HSE06 predicts that the carbon-tin pair (CO–SnSi) in α-quartz SiO2 (#154) (energetically preferred configuration in each charge state) (remark: the spin is unsure; not checked against measurements) has a hydrostatic strain-induced shift in formation energy for charge state q = 0 at ΔV/V = -1.5% of 70 meV, a hydrostatic strain-induced shift in formation energy for charge state q = 0 at ΔV/V = +1.5% of -63 meV, a ΔE_form (-2% biaxial strain, (001) plane, q = 0) of 162 meV, a ΔE_form (+2% biaxial strain, (001) plane, q = 0) of -135 meV, a change in defect formation energy at -1% strain under uniaxial stress along [100] for charge state 0, most favorable orientation of 4 meV and a change in defect formation energy at +1% strain under uniaxial stress along [100] for charge state 0, most favorable orientation of -86 meV.
HSE06 gives Si on Al's site next to Zn on Al's site in alpha-Al2O3 (R-3c) (in its lowest form at each charge) (remark: the supercell may bias an open shell's anisotropy; not checked against measurements) a formation energy relative to the unstrained crystal at -1.5% hydrostatic volume strain, charge +1, Fermi energy at the valence band edge of 41 meV, a formation energy relative to the unstrained crystal at +1.5% hydrostatic volume strain, charge +1, Fermi energy at the valence band edge of -41 meV, a strain-induced shift in formation energy under -2% in-plane biaxial strain on (001), q = +1, EF = E_VBM of 127 meV, a strain-induced shift in formation energy under +2% in-plane biaxial strain on (001), q = +1, EF = E_VBM of 63 meV, an E_form(ε = -1%) − E_form(ε = 0), uniaxial σ ∥ [100], q = +1, EF = EV, lowest-energy orientation of 0 meV and an E_form(ε = +1%) − E_form(ε = 0), uniaxial σ ∥ [100], q = +1, EF = EV, lowest-energy orientation of -14 meV.
HSE06 predicts that the gallium-tellurium pair (GaSi–TeSi) in Si (energetically preferred configuration in each charge state) has a formation energy relative to the unstrained crystal at -1.5% hydrostatic volume strain, charge +1, Fermi energy at the valence band edge of 149 meV, a formation energy relative to the unstrained crystal at +1.5% hydrostatic volume strain, charge +1, Fermi energy at the valence band edge of -146 meV, a change in defect formation energy at -2% biaxial strain in the (001) plane, most favorable orientation, charge state +1, Fermi level at the VBM of 338 meV, a change in defect formation energy at +2% biaxial strain in the (001) plane, most favorable orientation, charge state +1, Fermi level at the VBM of -83 meV, an E_form(ε = -1%) − E_form(ε = 0), uniaxial σ ∥ [110], q = +1, EF = EV, lowest-energy orientation of 128 meV and an E_form(ε = +1%) − E_form(ε = 0), uniaxial σ ∥ [110], q = +1, EF = EV, lowest-energy orientation of -21 meV.
HSE06 predicts that the manganese-beryllium pair (Mn_Ga–Be_i) in GaN (energetically preferred configuration in each charge state) (remark: the pair may not be bound; not checked against measurements) has a formation energy relative to the unstrained crystal at -1.5% hydrostatic volume strain, charge +3, Fermi energy at the valence band edge of 149 meV, a formation energy relative to the unstrained crystal at +1.5% hydrostatic volume strain, charge +3, Fermi energy at the valence band edge of -148 meV, a strain-induced shift in formation energy under -2% in-plane biaxial strain on (001), q = +3, EF = E_VBM of 443 meV, an E_form(ε = -1%) − E_form(ε = 0), uniaxial σ ∥ [100], q = +3, EF = EV, lowest-energy orientation of 148 meV and an E_form(ε = +1%) − E_form(ε = 0), uniaxial σ ∥ [100], q = +3, EF = EV, lowest-energy orientation of 12 meV.
HSE06 gives the lithium-zinc pair (LiAl–ZnAl) in AlN (energetically preferred configuration in each charge state) (remark: the pair may not be bound; not checked against measurements) a formation energy relative to the unstrained crystal at -1.5% hydrostatic volume strain, charge -2, Fermi energy at the valence band edge of 156 meV, a formation energy relative to the unstrained crystal at +1.5% hydrostatic volume strain, charge -2, Fermi energy at the valence band edge of -165 meV, a strain-induced shift in formation energy under -2% in-plane biaxial strain on (001), q = -2, EF = E_VBM of 746 meV, a strain-induced shift in formation energy under +2% in-plane biaxial strain on (001), q = -2, EF = E_VBM of -831 meV, an E_form(ε = -1%) − E_form(ε = 0), uniaxial σ ∥ [100], q = -2, EF = EV, lowest-energy orientation of 143 meV and an E_form(ε = +1%) − E_form(ε = 0), uniaxial σ ∥ [100], q = -2, EF = EV, lowest-energy orientation of -152 meV.